First-principles data

When In-N bond breaking by F⁻(aq) in InN modeled as an In(OH)₂(H₂O)-NHIn(OH)₂(H₂O) cluster (3 additional explicit H₂O, etchant at 1 mol L⁻¹, path starting with binding of the new group at the metal center) is calculated with B3LYP-D4/C-PCM (remark: this method missed its lab check; the metal has fewer neighbors than in many solids, so may react far more easily than its film; the metal may hold too few waters; ωB97M-V's barriers on metals are below measured ones; forms with a further bridge, which can be much lower, were left out), the Gibbs energy rise at 25 °C (between the two points that set ωB97M-V's barrier) is 66.0 kJ/mol.

When an ordered monolayer of the sulfonic acid C10H5F17O3S (R-SO3H → RSO3* + H*, R = 1H,1H,2H,2H-perfluorodecyl, H* on a surface anion) on clean wz-ZnO(101̄0) surface (1.99 × 10¹⁴ molecules/cm², 1 per cell) is calculated with BEEF-vdW on rev-vdW-DF2 geometries (remark: not checked against measurements), the reaction energy per molecule (from the uncoated surface and the gas, negative if favourable) is -3.37 eV.

We ran r²SCAN-D4//ωB97X-D3(BJ) on the gas-phase abstraction reaction between Rh(EtCp)(CO)2 and CH₃ yielding Rh(cyclo[C(CHCH₃)CHCHCHCH])(CO)₂ plus CH₄ (remark: the same calculation in ωB97M-V missed its lab check on transition metals' reaction enthalpies) and found that its reaction enthalpy at 298 K is -78.2 kJ/mol.

When a surface Ir atom (bonded to 9 Ir, and to F of the adsorbate; 1.3 Å below the adsorbate-free surface's top heavy atom) beside intact adsorbed CF3 on 0.25 ML O(fcc)/Ir(111)-(2×2) (θ = 0.98 nm⁻²) is calculated with RPBE ΔSCF on r²SCAN+rVV10 geometries (remark: its lab check passed, but had no case like this; a bond of the surface opens), the core-level Ir 4f7/2 binding energy (from the Fermi level, calibrated to one measured line) is 60.30 eV and the core-level Ir 4f7/2 binding-energy shift (relative to the substrate's own line) is -0.50 eV.

We ran rev-vdW-DF2 on an ordered monolayer of the thiol C18H38S (R-SH → RS* + H*, R = octadecyl, H* on a surface anion) on uncoated hexagonal La₂O₃ (0001) (2.99 × 10¹⁴ molecules/cm², 2 per cell) (remark: this kind of calculation missed its lab check; such tilts were far too large; includes a rearrangement of the surface) and found that its mean tilt of the tails from the surface normal is 59 degrees.

When the reaction Cu(Me-amd)* → Cu* + Me-amd* on Al-terminated θ-CuAl2(001) precovered with 16.4 H per nm² (1.46 nm² cell, Me-amd: N,N'-dimethylacetamidinate) is calculated with rev-vdW-DF2 (remark: this method missed its lab check on clean surfaces' barriers; the saddle has no imaginary mode on a rigid slab; the surface itself rearranges; the layer rearranges into a higher form than its reference, and a lower one may exist; the search may have missed a lower arrangement of the layer; may include a further rebuilding of the surface; the clean surface was searched harder than the layer), the energy of the transition state less that on the clean surface, both relative to the gas is 0.01 eV.

We ran r2SCAN meta-GGA on C_O-P_Si in alpha-quartz silicon dioxide (μ_tot(q = +1) = 2 μB, μ_tot(q = 0) = 1 μB) (remark: such values missed their lab check) and found that its emission width at 0 K (electron capture at charge +1) is 0.72 eV and its emission width at 0 K (hole capture at charge 0) is 0.68 eV.

We ran r²SCAN+rVV10 on the band of the symmetric N-C stretch of CH3 bonded to N (mixed with the rock of CH3 bonded to N; one mode per cell) at the reacting site after the step N-H* + SiMe2(NMe2)2 → N-SiMe2(NMe2)* + HNMe2 on (0001) surface of β-Si₃N₄ bearing 6.0 NH₂ and 6.0 NH per square nanometer (supercell cross-section 1.5 nm²) (remark: the product may have lower forms) and found that its share of the named motion in the band is 61 %.

When the band of the O-H stretch of hydrogen-bonded OH bonded to two Zn (one mode per cell) at the reacting site before the step O-H* + O-AlMe2* → (O)2AlMe* + CH4 (earlier: AlMe3 monomer binds at O-H and loses Me as CH4) on amorphous InGaZnO₄ with a surface OH density of 6.9 nm⁻² (supercell cross-section 1.2 nm²) is calculated with r²SCAN+rVV10 (remark: one small patch, and a learned potential made the glass; noisy force constants), the Cartesian force constant between the bond's two atoms (along the bond) is 44.2 eV/Å².

We ran r2SCAN meta-GGA on an In atom (bonded to 6 O; 3.61 Å from the defect) at an O vacancy (charge +2; the missing O was bonded to 1 Ga and 3 Zn; nearest metals Zn at 1.7 Å, Ga at 2.3 Å, Ga at 2.6 Å, Zn at 2.8 Å and Zn at 2.8 Å) in amorphous In-Ga-Zn oxide (In:Ga:Zn = 1:3:6) (remark: not checked against measurements; a learned potential made the glass; includes a lasting rearrangement of the glass; without the cell's charged background, about 0.2 eV higher per unit of positive charge; with the core hole its sign may differ) and found that its initial-state In 1s binding-energy shift (relative to its element's mean in the defect-free film) is -0.10 eV and its initial-state In 1s binding-energy shift (relative to the same atom without the defect) is -0.12 eV.

When an O atom (neighbours Ga at 1.81 Å (which has 4 O), Zn at 1.90 Å (4 O), Zn at 1.98 Å (4 O)) in amorphous Ga-Zn oxide (Ga:Zn = 1:1) (defect-free, quenched sample 5, 1 eV broadening, energy scale calibrated to ZnO's measured peak) is calculated with r²SCAN with half a core hole (remark: not checked against measurements; a learned potential made the glass), the peak cross-section of the O K-edge absorption (the only peak) is 1.33 Mb.

When SiH₄(ads) → SiH₃(ads) + H(ads) on Si-terminated PtSi(011), axes b < a < c, at an F precoverage of 5.7 nm⁻² (cell cross-section 1.58 nm^2) is calculated with harmonic transition-state theory on rev-vdW-DF2 (remark: this method missed its lab check on clean surfaces' barriers; the layer has a lower arrangement that the search missed; the surface itself rearranges; counts from the reactant's rearranged layer; any barrier to entering the layer is left out), the log10 of the reaction probability per collision from the gas (300 °C, if the layer doesn't block it) is -5.3.

We ran r2SCAN meta-GGA on an O atom (bonded to 1 Ga and 2 Zn; 2.89 Å from the defect) at an O vacancy (charge +2; the missing O was bonded to 3 Ga; nearest metals Ga at 2.7 Å, Ga at 2.7 Å, Ga at 3.3 Å, Zn at 3.3 Å and Ga at 3.3 Å) in a-GaZnO (Ga:Zn = 2:1) (remark: not checked against measurements; a learned potential made the glass; without the cell's charged background, about 0.2 eV higher per unit of positive charge; with the core hole its sign may differ) and found that its initial-state O 1s binding-energy shift (relative to its element's mean in the defect-free film) is -0.53 eV and its initial-state O 1s binding-energy shift (relative to the same atom without the defect) is -0.27 eV.

When the reaction Al* + 3 F* + NH3(g) → AlF2(NH2)(g) + HF(g) at the added Al atom (originally bonded to 5 F) on α-AlF₃(011̄2) carrying one AlF₃ adspecies (1.92 nm^2 surface supercell) is calculated with HSE06-D3(BJ)//r²SCAN+rVV10 (remark: r2SCAN+rVV10 missed its lab check on which materials etch), the overall reaction energy per atom removed is 3.99 eV.

We ran BEEF-vdW on rescaled rev-vdW-DF2 geometries on Sc in place of one Mo atom in the top plane of the stepped Mo(321) surface (remark: the same calculation in rev-vdW-DF2 missed its lab check on pure metals) and found that its substitution energy (Sc taken from solid Sc, Mo returned to solid Mo) is -1.25 eV and its segregation energy (from the like site 4.0 Å deep, negative if this site is favored) is -1.11 eV.

When the dissociation of adsorbed Si₃H₈ into adsorbed SiH₃SiHSiH₃ and H on F-covered, Si-terminated tetragonal MoSi₂(112) (14.5 F nm⁻²) (cell cross-section 1.24 nm^2) is calculated with harmonic transition-state theory on rev-vdW-DF2 (remark: this method missed its lab check on clean surfaces' barriers; the layer has a lower arrangement that the search missed; the surface itself rearranges; counts from the reactant's rearranged layer; may include a further rebuilding of the surface), the log10 of the reaction probability per collision from the gas (300 °C, if the layer doesn't block it) is -11.1.

When an O atom (bonded to 1 Ga and 2 Zn; to 1 Ga and 3 Zn without the defect; 2.63 Å from the defect) at an O vacancy holding two H (charge +2; as one H on metal and a hydroxyl; the missing O was bonded to 1 Ga and 3 Zn; nearest metals Zn at 1.8 Å, Zn at 1.9 Å, Ga at 2.2 Å, Zn at 2.9 Å and Ga at 3.3 Å) in a-In–Ga–Zn–O with cation ratio In:Ga:Zn = 1:3:2 is calculated with HSE06 on r²SCAN geometries (remark: such values missed their lab check; a learned potential made the glass), the quadrupole coupling C_Q of ¹⁷O is 4.91 MHz.

We ran RPBE on r²SCAN geometries on vacancy-assisted gold migration in titanium diboride (#191) (on the Ti sublattice, in a pair with one Ti vacancy) (remark: not checked against measurements; may not be converged with the cell's size) and found that its solute-vacancy binding energy (positive if they attract) is 0.49 eV.

We ran ωB97X-D3(BJ) on the reactant complex of the gas-phase ligand exchange AlH(CH3)2 + Al(N(CH3)2)3 → AlH(N(CH3)2)(CH3) + Al(N(CH3)2)2(CH3) (singlet) and found that its Al-C distance (bond that the reaction forms) is 3.86 Å and its Al-C Mayer bond order (bond that the reaction forms) is 0.00.

When the etch step *RuF2 + *F → RuF3(g) (the Ru is an adatom, and takes F from the terrace) on RuAl(110) surface carrying 4.0 F atoms per nm² on its terrace (1.00 nm^2 surface supercell) is calculated with rev-vdW-DF2//r²SCAN+rVV10 (remark: not checked against measurements; its electronic state is in doubt; r2SCAN+rVV10's magnetism here may be an artefact), the reaction energy (to the adsorbed products, before desorption) is 0.87 eV and the reaction energy (to the adsorbed product in its lowest form found) is 0.08 eV.

When (111) cleavage through a layer of substitutional Nb on Rh sites in metallic rhodium (#225) (Nb areal density 4.0 nm⁻², i.e. 1 per 4 in-plane primitive cells, uncharged cell, interlayer spacing 2.19 Å at the cut) is calculated with RPBE on rescaled r²SCAN geometries (remark: not checked against measurements; may be of another magnetic state), the relaxed work of separation (both faces together) is 3.91 J/m².

When the etch step (*Si)3SiH + Br(g) → (*Si)3Si• + HBr(g) (Br• taking H) on H/Si(111) at a coverage of one H on every top-layer Si atom (supercell cross-section 1.15 nm²) is calculated with HSE06-D3(BJ)//r²SCAN+rVV10 with a ωB97M-V cluster correction (remark: r2SCAN+rVV10 missed its lab check on barriers; a barrierless path may exist; semilocal DFT tends to lower or remove radicals' barriers; the saddle may be that of another motion; without the halogen atom's spin-orbit coupling), the transition-state energy (relative to the separated reactants) is -0.46 eV.

When fragmentation of the vapor-phase tetrahydrofuran adduct MoO₂Cl₂·THF on electron capture into a neutral chlorine atom and [MoO₂Cl·THF]⁻ (a cluster of weakly bound fragments) (thf: tetrahydrofuran) is calculated with PBE0-D3(BJ)//ωB97X-D3(BJ) (remark: not checked against measurements; a ground state's spin is unsure), the thermochemical threshold energy at 0 K is 1.92 eV.

We ran transition-state theory on PBEsol with r²SCAN+rVV10's prefactor on a single Pt adatom on monolayer MoS2 under 3% of biaxial tension (remark: the same calculation in r2SCAN+rVV10 missed its lab check on barriers) and found that its rate per path of hopping in the easiest direction (25 °C) is 3.9 s⁻¹, its rate per path of hopping in the easiest direction (100 °C) is 890 s⁻¹, its rate per path of hopping in the easiest direction (250 °C) is 430000 s⁻¹ and its rate per path of hopping in the easiest direction (400 °C) is 1.3e+07 s⁻¹.

We ran r²SCAN+rVV10 on the etch step CF3I(g) → CF3 (on 1 Ge) + I (on 1 Ge) (CF3I breaking its C-I bond) on bare Ge(111), with adatoms and rest atoms (2×2) (supercell cross-section 1.66 nm²) (remark: not checked against measurements) and found that its activation barrier (from the adsorbed state) is 0.53 eV, its transition-state energy (relative to the separated reactants) is 0.10 eV and its reverse barrier is 2.17 eV.

When V_Ga near the HfO₂/(110)-oriented GaAs interface (3.3 Å into GaAs from interface 2, lower (110) face of GaAs against HfO₂, site bonded to 4 As) is calculated with HSE06 hybrid DFT (remark: one site in one model; the defect moves or rebonds away from this site), the net spin moment (charge state +3) is 0.00 μB and the shortest distance across the vacancy, As-As (charge state +3) is 2.48 Å.

When In/V co-substituted anatase TiO₂ with 1 In and 1 V on the Ti sublattice per 16 f.u. (most stable configuration found, fully relaxed cell) is calculated with r²SCAN+rVV10 (remark: this method missed its lab check; these methods wrongly put other TiO2 phases below rutile), the energy relative to the rutile phase is 19.3 meV per formula unit.

We ran detailed balance with unit sticking on r²SCAN+rVV10//rev-vdW-DF2 on atomic I on Pt(111) (remark: the same calculation in rev-vdW-DF2 missed its lab check on binding energies) and found that its log10 of the desorption rate constant in s⁻¹ (200 °C) is -19.9, its log10 of the desorption rate constant in s⁻¹ (300 °C) is -13.9 and its log10 of the desorption rate constant in s⁻¹ (400 °C) is -9.8.

We ran r²SCAN on HSE06 geometries on Nb on C's site in C (Fd-3m) (charge 0, spin 1/2, about D2d symmetry, nucleus: C with 4 C at 1.50 to 1.56 Å, 2.57 Å from the atom with the most spin, mean of 4 alike) (remark: in a test radical the isotropic part was over 25% off the all-electron value) and found that its isotropic ¹³C hyperfine coupling a is -0.40 MHz and its axial ¹³C hyperfine coupling b (A∥ = a + 2b) is 0.75 MHz.

When an O atom (bonded to 1 In and 2 Zn; to 2 In and 2 Zn without the defect; 3.46 Å from the defect) at an O vacancy (charge +2; the missing O was bonded to 4 In; nearest metals In at 2.0 Å, In at 2.3 Å, In at 2.5 Å, In at 2.6 Å and In at 3.1 Å) in a-In–Ga–Zn–O with cation ratio In:Ga:Zn = 4:1:1 is calculated with HSE06 on r²SCAN geometries (remark: such values missed their lab check; a learned potential made the glass; includes a lasting rearrangement of the glass), the quadrupole coupling C_Q of ¹⁷O is 5.00 MHz.

When gallium- and scandium-doped Pca2_1 Hf₀.₅Zr₀.₅O₂ with the two dopants on 3.12% and 3.12% of the cation sites respectively and 1.56% of the O sites vacant for charge compensation (relaxed lattice parameters and positions (zero stress), one Hf₁₅Zr₁₅GaScO₆₃ SQS, no configurational averaging) is calculated with r2SCAN meta-GGA (remark: not checked against measurements), the mean optical permittivity is 4.82.

We ran RPBE//r²SCAN+rVV10 on the reaction Ti* + SnCl4(g) → [1 Sn in Ti's place]* + TiCl4(g) at a top Ti atom (originally bonded to 5 O) on unmodified anatase TiO₂(101) (1.55 nm^2 surface supercell) (remark: not checked against measurements) and found that its reaction energy of the conversion is 1.80 eV.